Calculated properties

With r2SCAN0, we obtain for Cu2ZnSnSe2S2 (space group Pmn21) a Cu2ZnSnS4–Cu2ZnSnSe4 mixing energy (Pmn21 endmembers as reference) of 9.907 meV per atom. With r²SCAN, we obtain for TiV4W (space group F-43m) ((001) in-plane biaxial strain of -1%) a lowest Γ-point phonon frequency excluding acoustic modes (imaginary reported as negative) of 125.2 cm^-1. With r²SCAN, we obtain for In3Al2P2As3 (space group R3m) ((0001) in-plane biaxial strain of -1%) a strain energy of 2.328 meV per atom and a mean in-plane stress (negative in compression) of -1.507 GPa. With GGA-PBEsol, we obtain for Ba4AsSbBr2 (space group P2/m) a B0 of 25 GPa. With HSEsol, we obtain for Ti3Ir2Ga3 (space group P-62m) an average volume per atom of 15.3 Å³ per atom. Calculations on Ba3MoO6 (space group C2/m) (+1.5% biaxial strain in the (001) plane) with r²SCAN yield a lattice parameter a of 10.66 Å, a cell length b of 6.182 Å, a unit-cell edge length c of 6.286 Å, a calculated density of 5.877 g/cm^3, a mean nearest-neighbour (NN) spacing of 2.145 Å and a shortest O–X distance (X in the first shell) of 1.929 Å. With PET-MAD-S 1.6+D3(BJ) (machine-learned potential), we obtain for MgLaCuP2 (space group P3m1) (-2.4% biaxial strain in the (11-20) plane) a strain energy of 11.61 meV per atom and a mean in-plane stress (negative in compression) of -3.993 GPa. With GGA-PBEsol, we obtain for GaAlAsSb (space group P3m1) (remark: without LO-TO splitting) a highest phonon wavenumber at q = 0 (without LO–TO splitting) of 351 cm^-1. With GGA-PBEsol, we obtain for Y2ScRh3 (space group P4/mmm) a room-temperature resistivity of 5.6 μΩ-cm. Calculations on Pb2ZnO3 (space group Immm) with GGA-PBEsol yield a hole conductivity effective mass (directional harmonic mean) of 0.262 m_0. With r2SCAN+D3(BJ)-ATM, we obtain for LaAlIn2O6 (space group R-3) a lowest Γ-point phonon frequency excluding acoustic modes (imaginary reported as negative) of 104.9 cm^-1, an ε∞ (isotropic average) of 3.749, a directionally averaged long-wavelength refractive index of 1.936 and an extraordinary minus ordinary refractive index of -0.026. Calculations on InYTe2 (space group R3m) with HSE06 yield a me* of 0.38 m_0.